Computed values

r2SCAN+rVV10 gives TaW2Mo (C2/c) (remark: doubtful: it includes the strain energy of another functional's geometry) an energy relative to the C2/m order with 44% unlike pairs of 0.089 meV/atom.
WC gives TaNb2C3 (Cm) (remark: doubtful: it includes the strain energy of another functional's geometry) an energy relative to the C2/m order with 44% unlike pairs of -0.089 meV/atom.
WC gives BaNi2GeAs (C2/m) (C2/m order with 56% unlike pairs) (remark: doubtful: it includes the strain energy of another functional's geometry) an energy relative to the C2/m order with 44% unlike pairs of -7.384 meV/atom.